Simulation summary

Within PBEsol, Cu substituting for Pt in PtZn3 in Pm-3m (1 in 8) (remark: doubtful) is found to have a ΔE_sub of 1.3 eV.

Within LDA, the (10-11) surface of RuIr3 in P63/mmc (9.6 Å film) is found to have an electronic density of states near the Fermi level (within about 0.2 eV) of 1.198 states/eV per atom.

Within r2SCAN, neutral antisite vanadium on the copper sublattice in V₆RhCu in Pm3̄, No. 200 (32-atom cell) is found to have an average displacement of first-nearest-neighbor atoms away from the defect site of -0.009 angstrom and a maximum atomic displacement in the host lattice of 0.012 angstrom.

La₂Fe₃ in P3̄m1, No. 164 was studied in PET-OMat-S (machine-learned potential) (remark: doubtful: it relaxed to a cell whose proportions differ from the given one's by over 8%), where its min. optical phonon freq. at Γ (imag. as negative) equals 52.96 1/cm.

Within r2SCAN+rVV10, tin incorporated on the cobalt sublattice (SnCo) in PtCoO₂ in R3̄m, No. 166 (1 in 7) is found to have an electronic density of states near the Fermi level (within about 0.4 eV) of 0.352 states/eV per atom.

The (010) surface of Sc6SiTe5 in C2/m (12.2 Å film) was studied in r2SCAN, where its electronic density of states near the Fermi level (within about 0.2 eV) equals 0.667 states/eV per atom.

Within revM11, Ag₄CdHgSi₂Se₂Te₆ in Cm, No. 8 is found to have a calculated energy band gap of 4.9 eV.

the Mg₅La₂Y(110) surface in I4/mmm, No. 139 (7.7 Å film) was studied in HSE06, where its workfunction equals 3.3 eV.

Within r2SCAN+D3(BJ), a freestanding sheet of AsP₃ in Pm, No. 6 (2 layers) (remark: doubtful) is found to have an EA of 4.1 eV.

A neutral silicon interstitial (Siᵢ) in Y₄SiSbTe₂ in P2/m, No. 10 (32-atom cell) was studied in r2SCAN, where its electronic density of states near the Fermi level (within about 0.4 eV) equals 0.317 states/eV per atom.

the BaSc₄Al₅(110) surface in P4/mmm, No. 123 (9.8 Å film) was studied in r2SCAN, where its workfunction equals 3.0 eV.

Within PBEsol, the Y₅Sc₄Rh₄(101) surface in I4/m, No. 87 (11.8 Å film) is found to have an electronic density of states near the Fermi level (within about 0.2 eV) of 0.968 states/eV per atom.